DFT results

| Crystal | System | Theory | Remark | Ga 1s binding energy shift in the initial-state approximation, relative to the Ga mean in the pristine film [eV] | Change in the atom's initial-state Ga 1s binding energy on introducing the defect [eV] |
|---|---|---|---|---|---|
| amorphous InGaZnO4 (cooled at 270 K/ps) | Ga atom (bonded to 4 O; 3.18 Å from the defect) at interstitial H (charge -1; as H on metal; nearest metals Ga at 1.6 Å, Zn at 2.5 Å, Zn at 2.8 Å, Ga at 3.1 Å and Ga at 3.2 Å) | r2SCAN meta-GGA | not checked against measurements; a learned potential made the glass; usually not the lowest form at this charge; without the cell's charged background, about 0.2 eV higher per unit of positive charge; with the core hole its sign may differ | 0.14 | 0.02 |